Calculated properties

- RbBa2(N3)5 [P2/c], (10-2) surface, ending in N over RbN, from the bulk band edges: r2SCAN electron affinity χ 1.5 eV
- γ-TiCu [P4/nmm], (001) surface, ending in Cu over Ti: r2SCAN vertical relaxation of surface copper (negative towards the centre of the slab) 0.04 Å
- monoclinic Cu2S3Si [Cc], (2 0 1) facet, top layer Cu (out of CuS), then S (out of SiS), Cu, CuS and SiS, from the bulk band edges: r2SCAN electron affinity χ 4.0 eV
- AlCSc2Y [P4/mmm], (0 0 1) facet, top layer YAl, then Sc2C: r2SCAN E_vac − E_F 3.2 eV
- wurtzite ZnO [P63mc], La on Zn's site, in the growth that favours it most: r2SCAN with HSE06 band edges (remark: further charges may be stable) formation energy ΔE_f with the Fermi level at the center of the bandgap -0.05 eV
- KRbS [Pnma], Rb interstitial (Rb_i): HSE06 charge-state transition level (0/+) referenced to the VBM 3.33 eV, charge-state transition level (0/+) under the CBM 0.07 eV
- clinopyroxene zinc metasilicate [C2/c], P substitutional on Si (P_Si): r2SCAN with HSE06 band edges emission bandwidth at 300 K for hole capture by a center of charge 0 0.76 eV
- GeSeTe [P21/m]: HSE06 calculated bandgap in the monolayer limit 0.43 eV
- diamond cubic silicon [Fd-3m], O–Al complex (O_i–Al_Si): HSE06 pair binding energy for (Al_Si-O_i)⁺ from Al_Si⁻ + O_i⁰ + 2 h⁺ (energy released on pairing) 0.52 eV, pair binding energy for (Al_Si-O_i)⁻ from Al_Si⁻ + O_i⁰ (energy released on pairing) 0.02 eV
- CuS2Sm [P21/c], (0 1 0) facet, top layer Sm, then S: r2SCAN (remark: 4f levels left out) directionally averaged tensile surface stress -0.9 N/m
- Cu2CdSiS4 [Pmn21], Cu vacancy, in the growth that favours it most: r2SCAN with HSE06 band edges formation energy in the 0 charge state with the Fermi level at the valence band maximum 0.92 eV, formation energy in the -1 charge state with the Fermi level at the valence band maximum 1.05 eV
- SnHPO4 [P21/c], N on O's site, site 4e at 0.49 0.08 0.77: HSE06 (remark: further charges may be stable) charge-state transition level (-/0) referenced to the VBM 0.90 eV, charge-state transition level (-/0) under the CBM 3.55 eV
- As2Ba4Te [I41/amd], (0 0 1) facet, top layer half a layer of Te, then 2 Ba, from the bulk band edges: HSE06 ionization potential 3.3 eV
- BrDyS [Pmmn], (0 1 3) facet, top layer Br, then half a layer of S, Dy and Br: r2SCAN+rVV10 specific surface energy 0.3 J/m2
- Zr0.938Ru0.062O2 [P21/c], random alloy: HSE06 calculated band gap 2.3 eV
- olivine-type Mg2Se4Si, Mg antisite on the Si site (Mg_Si): r2SCAN with HSE06 band edges emission bandwidth at 300 K for electron capture by a center of charge -1 0.39 eV
- ordered Cd0.5Zn0.5Se [I-42d], neutral Cd-site vacancy (V_Cd), Cd-rich: r2SCAN+rVV10 formation energy before geometry optimization 4.03 eV, change in net magnetic moment 0.0 Bohr magnetons
- Pd7Se2 [P21/c], neutral Se-site vacancy (V_Se), Se-rich: r2SCAN formation energy before geometry optimization 2.37 eV, change in net magnetic moment 0.0 Bohr magnetons
- BaMn2O14Si4Sr2 [C2], (1 0 0) facet, top layer half a layer of BaMn2, then 2 O: r2SCAN+U specific surface energy 1.6 J/m2
- Al7N8Y [Cm]: r2SCAN E_hull 152 meV per atom, cohesion energy 5.74 eV per atom, calculated density 3.59 g/cm3
- InV0.75P0.25O4 [Cmcm], random-alloy phase: HSE06 band gap from the valence band maximum to the conduction band edge near k = (0.2, 1, 0) 4.79 eV, energy gap to the conduction band edge at the Γ point 4.99 eV, band gap from the valence band maximum to the conduction band edge near k = (0, 0, 0.25) 5.08 eV
- KO2Sc [R-3m], Sc antisite on the K site (Sc_K), in the growth that favours it most: r2SCAN with HSE06 band edges formation energy ΔE_f with the Fermi level at the center of the bandgap 0.57 eV
- magnesium diselenite [Pbcn], C substitutional on O (C_O), site 4c at 0 0.43 0.25: r2SCAN with HSE06 band edges (remark: further charges may be stable) unpaired electron number in the q = +2 state 0.00, unpaired electron number in the q = +1 state 1, unpaired electron number in the q = 0 state 0.00, unpaired electron number in the q = -2 state 0.00
- Ba3C3IrN3 [P63/m], (0001) facet, top layer Ba3C3IrN3, then Ba3C3IrN3, from the bulk band edges: HSE06 ionization potential 2.4 eV